Simulation summary

We ran GGA-PBEsol on ordered Cd0.25Hg0.75S (space group P-43m) (biaxial ε∥ = -3%, (110) plane) and found that its energy relative to the unstrained cell is 12.08 meV/atom and its mean in-plane stress, positive in tension is -2.461 GPa.